Q: What does r2SCAN+rVV10 give for a surface Ti atom (bonded to 5 O, and to O of the adsorbate; 1.5 Å below the adsorbate-free surface's top heavy atom) beside intact adsorbed BuPO3H2 on hydroxylated anatase TiO2(001), with 4.7 terminal OH per nm² (coverage 0.78 per nm²) (remark: the real surface's full reconstruction is left out)?
A: The distance from Ti to its nearest bonded O neighbour is 1.87 Å, the longest Ti–O bond length is 2.08 Å and the r(Ti_surf–O_ads) is 1.93 Å.